Computed values

MoCd4 (Im-3m) by optB86b-vdW+SOC => net magnetization 0.4 μB per atom
Fe₅PdPt₂ (I4/mmm) by GGA-PBEsol => net magnetization 1.8 μB per atom